ordered Sr₀.₅Ca₀.₅SnO₃ in I4̄2m; DFT (PBEsol); density: 5.933 g/cm³; mean distance to the nearest neighbour: 2.145 Å; lattice constant a: 5.609 Å; lattice constant c: 8.204 Å; mean distance from the Ca site to its 8 nearest neighbours: 2.619 Å